{"compound": "monoclinic ordered Mg0.2Cd0.8O", "space_group": "Cm", "method": "SevenNet-0 (machine-learned potential)", "bulk modulus [GPa]": 95}
{"compound": "ilmenite-type MgO3Sn", "method": "MACE-MPA-0 (machine-learned potential)", "bulk modulus [GPa]": 147}
{"compound": "La2YScO6", "space_group": "R3", "method": "SevenNet-l3i5+D3(BJ) (machine-learned potential)", "bulk modulus [GPa]": 122}
{"compound": "GaAlNP", "space_group": "R3m", "method": "DFT (LDA)", "bulk modulus [GPa]": 114}
{"compound": "Cs2AgGaCl6", "space_group": "P-3m1", "method": "DFT (LDA)", "bulk modulus [GPa]": 19}
{"compound": "rhombohedral ordered CaInSb0.25As0.75", "space_group": "R3m", "method": "PET-OMAD-S (machine-learned potential)", "bulk modulus [GPa]": 43}
{"compound": "orthorhombic Cu2NiSn intermetallic", "space_group": "Pmn21", "method": "MACE-MPA-0 (machine-learned potential)", "bulk modulus [GPa]": 126}
{"compound": "cubic InW3 intermetallic", "space_group": "Fm-3m", "method": "PET-OMat-S (machine-learned potential)", "bulk modulus [GPa]": 224}